Simulation summary

SnSiO4 (P321, #150) | rSCAN (remark: doubtful: it includes the strain energy of another functional's geometry) | formation energy: -2.23 eV per atom
Mg2Cd2ZnHgO6 (Cm, #8) | r2SCAN meta-GGA | formation energy: -1.65 eV per atom